DFT results

trigonal Hf3WS4Te4 (P3m1) by HSE06 => calculated band gap 0.00 eV
CuPt-ordered InP0.5As0.5 (R3m), (10-10) plane strained biaxially by +3%, remaining dimensions unchanged by r2SCAN => energy relative to the unstrained cell 21.03 meV/atom, mean in-plane stress, positive in tension 3.893 GPa
tetragonal Tl2FBr (P4/mmm) by LDA (remark: without LO-TO splitting) => highest zone-center phonon frequency 121 cm-1
trigonal WNbSSe3 (P3m1), (0001) plane strained biaxially by +2% by PBE+D3(BJ) => volume 20.5 Å³/atom
cubic ordered Sn0.5Si0.5O2 (F-43m), lattice fixed to that of TiSiO4 by PBEsol => lowest optical phonon at the zone centre (negative if imaginary) -213.7 cm⁻¹, mean electronic relative permittivity 2.151, long-wavelength refractive index (mean over directions) 1.467, birefringence (extraordinary less ordinary index) 0.000
orthorhombic MgCaB8 (Pmn21), (001) plane strained biaxially by -1.5%, remaining dimensions unchanged by PBE (remark: doubtful: the gap is so narrow that the bands may be crossed or inverted) => calculated smallest direct gap 1.224 eV
tetragonal SnTiCa2O6 (I4/m) by r²SCAN+rVV10 (remark: doubtful: it includes the strain energy of another functional's geometry) => formation energy -3.04 eV/atom
monoclinic In2BAl3N6 (Cm) by HSE06@PBE => calculated smallest direct gap 2.771 eV
Sb6STe8, two-dimensional crystal by AM05 => ionization energy 4.94 eV
moly disulfide, two-dimensional crystal, strained +1.6% along both in-plane axes by GFN1-xTB (tight binding) => energy relative to the unstrained cell 5.281 meV/atom, mean in-plane stress, positive in tension 1.650 N/m
InGaS2 (R3m), on the lattice of InGaSe2 by HSE06@PBE => calculated smallest direct gap 1.124 eV
trigonal VZrHfN3 (P3m1), (0001) plane strained biaxially by -2.4%, remaining dimensions unchanged by PBEsol (remark: doubtful) => density of states within about 0.2 eV of the Fermi level 0.451 states/eV per atom, energy relative to the unstrained cell 25.97 meV/atom, mean in-plane stress, positive in tension -17.18 GPa
Cs2S3 (Cmc21) by LDA => mean electron effective mass 0.60 m_e
FeCo2Pt (Cm), +1.5% uniaxial strain along [001] by EAM (force field) => energy relative to the unstrained cell 1.806 meV/atom, uniaxial stress, positive in tension 3.303 GPa
orthorhombic Pd3TaTi2Ge3 (Amm2), (100) plane strained biaxially by -1.5% by PBE => volume 15.7 Å³/atom
orthorhombic AlBN2 (Amm2), pressurized to 3 GPa by optB88-vdW => hole mass (harmonic mean over directions) 1.121 m_e